Simulation summary

Within harmonic transition-state theory on rev-vdW-DF2, the splitting of surface-bound HCOOH into surface-bound CHOH and O on the ruthenium (10-15) surface already carrying 1.8 ethylcyclopentadienyl ligands per square nanometer (slab cell with a surface area of 1.69 nm²) (remark: this method missed its lab check on clean surfaces' barriers; any barrier to entering the layer is left out) is found to have a log10 of the reaction probability per collision from the gas (300 °C, if the layer doesn't block it) of -0.2. Within harmonic transition-state theory on rev-vdW-DF2, N2H4* → NH2NH* + H* on Mo(321) already carrying 3.6 × 10¹⁴ N(CH3)2/cm² (slab cell with a surface area of 1.11 nm²) (remark: this method missed its lab check on clean surfaces' barriers; any barrier to entering the layer is left out) is found to have a log10 of the reaction probability per collision from the gas (300 °C, if the layer doesn't block it) of 0.0. the reaction Rh(cod)(Cp)* → Rh(cyclo[CCHCHCHCH])(cod)* + H* on Rh(111) precovered with 7.6 CO per nm² (1.57 nm² cell, cod: 1,5-cyclooctadiene) was studied in harmonic transition-state theory on optB88-vdW//rev-vdW-DF2 (remark: the same calculation in rev-vdW-DF2 missed its lab check on clean surfaces' barriers; any barrier to entering the layer is left out; may be too fast, as any rise to the separated fragments isn't counted), where its log10 of the reaction probability per collision from the gas (300 °C, if the layer doesn't block it) equals 0.0. HCOOH* → CHOH* + O* on Ir(111) already carrying 7.8 × 10¹⁴ CO/cm² (slab cell with a surface area of 1.03 nm²) was studied in harmonic transition-state theory on RPBE//rev-vdW-DF2 (remark: the barrier may be too high, as the path starts above the reactants' lowest state; the layer rearranges into a higher form than its reference, and a lower one may exist), where its log10 of the reaction probability per collision from the gas (300 °C, if the layer doesn't block it) equals -26.1. the reaction Cu(P(CH3)3)(Cp)* → Cu(cyclo[CCHCHCHCH])(P(CH3)3)* + H* on Al-terminated θ-CuAl2(001) precovered with 6.6 CH3 per nm² (slab cell with a surface area of 1.83 nm²) was studied in harmonic transition-state theory on RPBE//rev-vdW-DF2 (remark: the layer rearranges into a higher form than its reference, and a lower one may exist; may be too fast, as any rise to the separated fragments isn't counted), where its log10 of the reaction probability per collision from the gas (300 °C, if the layer doesn't block it) equals -31.0. the reaction Ni(dmap)2* → Ni(CH3N(CH3)CH2C(CH3)O)(dmap)* + H* on Al/Ni-terminated NiAl(110) precovered with 1.8 CH3CH(CH2)CH3 per nm² (1.64 nm² cell, dmap: 1-dimethylamino-2-propoxide) was studied in harmonic transition-state theory on RPBE//rev-vdW-DF2 (remark: the barrier may be far too high, as the path may not begin at the reactant's lowest pose; any barrier to entering the layer is left out; may be too fast, as any rise to the separated fragments isn't counted), where its log10 of the reaction probability per collision from the gas (300 °C, if the layer doesn't block it) equals -19.4. Within harmonic transition-state theory on rev-vdW-DF2, the elementary step AlH(CH3)2* → AlH(CH3)* + CH3* over the Al termination of Al3Ti(110) in the presence of preadsorbed iodine (6.4 atoms/nm²) (slab cell with a surface area of 1.4 nm²) (remark: this method missed its lab check on clean surfaces' barriers; the layer has a lower arrangement that the search missed; the surface itself rearranges; counts from the reactant's rearranged layer; any barrier to entering the layer is left out) is found to have a log10 of the reaction probability per collision from the gas (300 °C, if the layer doesn't block it) of -2.8. Within harmonic transition-state theory on r2SCAN+rVV10//rev-vdW-DF2, the MoF5* → MoF4* + F* step on Si-terminated t-MoSi2(112) at a CH3 precoverage of 6.5 nm⁻² (slab cell with a surface area of 1.24 nm²) (remark: the same calculation in rev-vdW-DF2 missed its lab check on clean surfaces' barriers; the layer has a lower arrangement that the search missed; the saddle has no imaginary mode on a rigid slab; the surface itself rearranges; the layer rearranges into a higher form than its reference, and a lower one may exist; may include a further rebuilding of the surface; may be too fast, as any rise to the separated fragments isn't counted) is found to have a log10 of the reaction probability per collision from the gas (300 °C, if the layer doesn't block it) of -0.4.